Sc4ZrP5 [Immm] by DFT-r2SCAN -> shear modulus μ 77 GPa, modulus of elasticity 187 GPa
ZnGeSe3 [I-42d], wavelength: 470, thickness: 500, diameter: 20, bias: 1.2, gap: HSE06, bands: semilocal by HSE06, with r2SCAN's spin-orbit correction -> calculated photodiode band gap 1.71 eV
Hf2TiPt3Zn3 [Cmcm], (010) surface by DFT-r2SCAN -> surface energy per unit area 1.75 J/m2
(100)-oriented CaFeScO4 surface [No. 11] by r2SCAN+U -> surface energy per unit area 1.41 J/m2
In3AlTi2Se10 [No. 1] by r2SCAN+rVV10 -> magnetic moment 0.00 μ_B/atom
Cu3Ta7O19 [No. 176] by r2SCAN+rVV10 -> magnetic moment 0.00 μ_B/atom
Hf5ZrN4 [No. 12] by DFT-r2SCAN -> calculated band gap 0.00 eV
Zn4GeAs4 [No. 1] by DFT-r2SCAN -> magnetic moment 0.00 μ_B/atom
half-Heusler HfPtGe [F-43m], temperature: 300 by Boltzmann equation in r2SCAN -> average κ_L (r2SCAN, 300 K) 18.6 W/mK, κ_lat along the lowest-conductivity axis (T = 300 K, BTE, r²SCAN) 18.57 W/mK, κ_L anisotropy (max/min) at 300 K from the r²SCAN phonon BTE 1.00, ⟨Γ/ω⟩ (phonon BTE, r2SCAN, 300 K) 0.36 %, wave-like tunneling fraction of the lattice thermal conductivity at 300 K from the Boltzmann transport equation with r2SCAN 0.56 %
Ho5CuBi3 [No. 193] by DFT-r2SCAN (remark: 4f moments left out; the magnetic order is undecided) -> largest site-resolved magnetic moment 0.15 μB, saturation magnetic polarisation J_s 0.00 T, absolute value of the spin polarization at E_F 0.00 %, energy by which FM order is favored over the best competing order -3 meV per magnetic atom
Ir6Sn5Bi [No. 157] by DFT-r2SCAN -> calculated band gap 0.00 eV
TiNbS [No. 129] by DFT-r2SCAN -> majority-minus-minority spin polarisation of the current 0.00 %, lowest Drude plasma frequency in any crystal direction 1.74 eV, plasma frequency maximized over polarization directions 4.75 eV, ρλ product 14.3 10⁻¹⁶ Ω m², (ρλ)_min (best transport axis) 10.5 10⁻¹⁶ Ω m², resistivity × electron MFP, worst axis 53.4 10⁻¹⁶ Ω m²
TiTa5C6 [C2/m] by DFT-r2SCAN -> energy width of the hyperbolic regime 0.00 eV, CIE 1976 a,b chroma 19, CIE L* 72, CIELAB a* 9, b* color value (+ yellow, − blue) 17, minimum plasma energy over polarizations 6.99 eV
B1 strontium telluride by r2SCAN+rVV10 -> heat of formation -2.04 eV per atom
HoMgRuH6 [No. 216] by anisotropic Eliashberg theory in r2SCAN -> superconducting transition temperature from anisotropic Eliashberg theory with the r2SCAN functional 29.5 K
tungsten sulfoselenide (WSeS) [No. 187], carriers: holes by a model fitted to full electron-phonon transport (PBEsol, on bands fitted to HSE06's) -> optimal orientation-averaged p-type S²σ from a model fitted to full e-ph matrix elements 29 μW/(cm K²)
CaSn2O4 [No. 74] by r2SCAN+rVV10 -> B_0 82 GPa
(110)-oriented KNaSb2Se4 surface [No. 13] by r2SCAN+rVV10 -> surface energy per unit area 0.26 J/m2
MnNiSn [No. 216] by DFT-r2SCAN -> heat of formation -0.20 eV per atom
Li6Mg3CrGe2O12 [No. 6] by r2SCAN+U (remark: the magnetic order is undecided) -> magnetic moment 0.08 μ_B/atom
HgBeTe2 [No. 122] by r2SCAN+rVV10 -> shear modulus μ 25 GPa, modulus of elasticity 64 GPa
MgPo [P63/mmc], temperature: 900, bands: hse06, carriers: electrons, doping: 19 by perturbation theory (r2SCAN) -> high-frequency dielectric constant used as input to AMSET 9.9
MgHgSn [No. 216] by r2SCAN+rVV10 -> mass density 7.37 g/cm³, energy above the convex hull of competing phases 136 meV/atom, cohesive energy E_c 2.03 eV per atom, density of states at the Fermi energy 0.22 per eV per atom
HfTa6O12 [Imm2] by DFT-r2SCAN -> heat of formation -2.85 eV per atom